DFT results

* hexagonal FeTe (space group P63/mmc): rev-vdW-DF2 density of electronic states g(E) within roughly 0.2 eV on either side of the Fermi level 0.914 states/eV per atom, average Fermi velocity 3.046 10⁵ m/s, spin polarization near the Fermi level -22.38 %, highest spin magnetic moment among all atomic sites 1.682 μ_B [experiment: FeTe (P4/nmm): ordered moment 2.3 μB (for Fe, approximate)]